First-principles data

Within r2SCAN, monoclinic Ti7Ta2Sn2C6As2 [P2/m, monoclinic] is found to have an incompressibility of 174 GPa. tetragonal Sr2CoVAsO3 [P4/nmm, tetragonal] was studied in r2SCAN, where its incompressibility equals 105 GPa. Within PBEsol, tetragonal Hf5Os6Ga2 [I4/mmm, tetragonal] is found to have an incompressibility of 235 GPa. trigonal Zr10ON10 [P3, trigonal] was studied in r2SCAN, where its incompressibility equals 228 GPa.